First-principles data

the addition MoOCl4(g) + HI(g) → Mo(OH)Cl4I(g) was studied in ωB97X-D3(BJ), where its Hirshfeld charge at the Mo center of the product equals 0.73 e.
The reaction In-O-H* + Hf(NMe2)4 → In-O-Hf(NMe2)3* + HNMe2 (next cycle's ligand exchange; following O-H* + InMe3 → O-InMe2* + CH4 and then O-InMe2* + H2O → O-InMe(OH)* + CH4 and then O-InMe(OH)* + H2O → O-In(OH)2* + CH4; the grafted In is bonded to one O and one OH of the surface) on α-cristobalite SiO2(101) with 4.9 single silanols per nm² (1.63 nm² cell) was studied in rev-vdW-DF2//r²SCAN+rVV10 (remark: not checked against measurements), where its adsorption energy before reaction, E(adsorbed) − E(separated) equals -1.98 eV, its reaction energy ΔE, separated reactants → separated products equals -1.26 eV, its E_rxn at the most stable site found (separated products vs. separated reactants) equals -1.54 eV, its reaction energy to the adsorbed product state, referenced to the separated reactants, before desorption equals -2.59 eV and its E_des of the gaseous product equals 1.34 eV.
A freestanding 1.1-nm-thick (100)-oriented thin film of molybdenum (Mo) (Im-3m, cubic) (slab of 7 atomic layers, ordered H adlayer (10.1 atoms/nm²) on the top surface) was studied in DFT-r2SCAN (remark: not checked against measurements; for the clean film: magnetic here, unlike the bulk, perhaps spuriously), where its [E(slab + n H) − E(slab) − (n/2) E(H2)]/n without ZPE equals -0.72 eV.
Within HSE06 on r²SCAN+rVV10 geometries, Ti-doped polar orthorhombic ZrO2 (Pca2₁) with Ti on 6.25% of cation sites (σ = 0, Zr30Ti2O64 SQS (one configuration), lowest path found for P reversal of 32 f.u., no constraint on the path) (remark: the saddle is unconfirmed) is found to have a calculated Eg (at the transition state) of 4.95 eV.
Within r²SCAN+rVV10, a surface Rh atom (bonded to 9 Rh, and to S of the adsorbate; level with the adsorbate-free surface's top heavy atom) beside reacted SF6 (split into F3S (on Rh) and 3 × F (on Rh)) on clean Rh(111) surface (coverage 1.01 × 10¹⁴ cm⁻²) (remark: other products may be lower) is found to have a shortest Rh-Rh bond distance of 2.67 Å, a longest Rh–Rh bond of 2.71 Å and a Rh–S bond length to the adsorbate of 2.55 Å.
Within r²SCAN+rVV10, one Ag atom on a free-standing graphene membrane with a F-terminated nanopore made by removing one six-membered ring, with 6 rim atoms bearing one F each (adsorption configuration, supercell of 72 atoms excluding the adatom) is found to have a work function on the side with the atom of 4.30 eV.
Within transition-state theory on rev-vdW-DF2//r²SCAN+rVV10, the reaction [C4H9N]H* + HfCp(NMe2)3 → [C4H9N]Hf(C5H5)(NMe2)2* + HNMe2 (HfCp(NMe2)3 = (cyclopentadienyl)tris(dimethylamido)hafnium) at a full inhibitor layer of butylamine (bound by BuNH2 + OH* → C4H10N* + H2O; 4.2 per nm²) on amorphous HfO2 with 6.7 OH per nm² (1.19 nm² cell, gas at 10 Pa) (remark: not checked against measurements; a higher saddle may lie on the way; one patch of a glass that a learned potential made; with estimated vibrations) is found to have an Arrhenius activation energy of the reaction from the adsorbed state at 250 °C of 3.12 eV, a decadic logarithm of the rate coefficient in s⁻¹ for reaction out of the adsorbed state at 250 °C of -22.0, a log10(k_rev/s⁻¹) at 250 °C of 8.4 and a base-10 logarithm of the reactive sticking coefficient, 250 °C of -35.0.
Within r²SCAN + harmonic transition-state theory, one fluorine atom introduced into the amorphous Ta2N structure (average over simulation cells, without tunneling correction) (remark: not checked against measurements; a cell of the glass isn't fully settled; a most stable site has a host atom moved to another place, and a lower one may have been missed; for H in metallic glasses such barriers are mostly above the measured ones; a learned potential made the glass; may be off by several orders of magnitude) is found to have a log10 of the diffusion coefficient in m²/s at 25 °C of -54.4, a log10 of the diffusion coefficient in m²/s at 100 °C of -44.9 and a log10 of the diffusion coefficient in m²/s at 400 °C of -27.9.
Within RPBE//rev-vdW-DF2, the reaction AlH(CH3)2Br* + TiBr3* → Al(CH3)2Br* + TiHBr3* on the Al-terminated Al3Ti(110) surface (remark: the program warned about an electronic state; the path may rise further; only an estimate, as no saddle converged; further bonds break past the saddle) is found to have an Ea relative to separately adsorbed reactants of 0.67 eV.
Within DD-r²SCAN, N on C's site next to a vacancy of C in 4H-SiC (P63mc) (in its lowest form at each charge) (remark: not checked against measurements) is found to have a relaxation volume in charge state 0 of -2.6 Å3, a dE_f/dε for biaxial strain in the (001) plane, tension positive, q = 0 of 293 meV/%, a rate of change of the formation energy with uniaxial-stress tensile strain along [100], q = 0, lowest value over orientations of -5 meV/% and a strain derivative of the defect formation energy for uniaxial stress along [100] (tensile strain positive), charge state 0, maximum over defect orientations of 178 meV/%.
Within DFT-r2SCAN, O-vacancy defect in a-In-Ga-Zn-O of metal composition In:Ga:Zn = 4:1:1 (atomic) (electron chemical potential at the CBM, ½O2 as the reservoir) (remark: a learned potential made the glass; not checked against measurements) is found to have a site-to-site standard deviation of the formation energy in charge state +2 of 0.56 eV.
Within DFT-r2SCAN, an O atom (neighbours Ga at 2.05 Å (which has 6 O), In at 2.13 Å (6 O), In at 2.15 Å (5 O), In at 2.19 Å (6 O)) in amorphous phase of In-Ga-Zn-O with 10:1:1 cation stoichiometry (defect-free, melt-quenched sample 3) (remark: not checked against measurements; a learned potential made the glass) is found to have an O 1s BE shift (initial state only) vs. mean O BE of the defect-free film of 0.40 eV.